Computed values

Calculations on orthorhombic ordered In<sub>0.75</sub>Ga<sub>0.25</sub>P<sub>0.25</sub>Sb<sub>0.5</sub>As<sub>0.25</sub> [Pmm2, No. 25] with PBEsol yield an avg. distance from Sb to its 4 NNs of 2.742 Å. With PBEsol, we obtain for orthorhombic B<sub>6</sub>P<sub>4</sub>SbAs [C222, No. 21] an avg. distance from Sb to its 4 NNs of 2.182 Å.